DFT results

According to a thermal average over PBEsol's bands (fitted to HSE06's), hexagonal InGaO3 (P63/mmc) has a conduction-band conductivity mass m*σ based on HSE06 band energies of 0.247 m_e.

At the a thermal average over PBEsol's bands (fitted to HSE06's) level, stannite CuZn2GaSe4 (I-42m) shows a conduction-band conductivity mass m*σ based on HSE06 band energies of 0.136 m_e.

At the a thermal average over PBEsol's bands (fitted to HSE06's, with spin-orbit coupling) level, chalcopyrite-type NaPN2 shows a conduction-band conductivity mass m*σ based on HSE06 band energies of 0.858 m_e.

According to a thermal average over PBEsol's bands (fitted to HSE06's), 1T-germanium disulphide has a conduction-band conductivity mass m*σ based on HSE06 band energies of 0.393 m_e.

According to a thermal average over PBEsol's bands (fitted to HSE06's), calcium monophosphide (P-62m) has a conduction-band conductivity mass m*σ based on HSE06 band energies of 0.320 m_e.

At the a thermal average over PBEsol's bands (fitted to HSE06's, with spin-orbit coupling) level, AgCd2AlTe4 (I-4) (carriers: electrons) shows a conduction-band conductivity mass m*σ based on HSE06 band energies of 0.127 m_e.

At the a thermal average over PBEsol's bands (fitted to HSE06's, with spin-orbit coupling) level, Be2Ge2As3P (C2) shows a conduction-band conductivity mass m*σ based on HSE06 band energies of 0.397 m_e and a hole conductivity effective mass (HSE06 bands) of 0.336 m_e.

At the a thermal average over PBEsol's bands (fitted to HSE06's, with spin-orbit coupling) level, Ca2GeSe2S2 (Ama2) shows a conduction-band conductivity mass m*σ based on HSE06 band energies of 0.504 m_e and a hole conductivity effective mass (HSE06 bands) of 1.174 m_e.

At the a thermal average over PBEsol's bands (fitted to HSE06's, with spin-orbit coupling) level, rhombohedral lithium metaniobate (R3c) shows a conduction-band conductivity mass m*σ based on HSE06 band energies of 1.604 m_e.

According to a thermal average over PBEsol's bands (fitted to HSE06's, with spin-orbit coupling), AgAl3As2Te2 (P-4m2) has a conduction-band conductivity mass m*σ based on HSE06 band energies of 0.435 m_e.

At the a thermal average over PBEsol's bands (fitted to HSE06's, with spin-orbit coupling) level, rhombohedral BiAlO3 (R3c) shows a conduction-band conductivity mass m*σ based on HSE06 band energies of 0.495 m_e.

At the a thermal average over PBEsol's bands (fitted to HSE06's, with spin-orbit coupling) level, CuPt-ordered GaAlAs2 (R3m) shows a conduction-band conductivity mass m*σ based on HSE06 band energies of 0.106 m_e and a hole conductivity effective mass (HSE06 bands) of 0.490 m_e.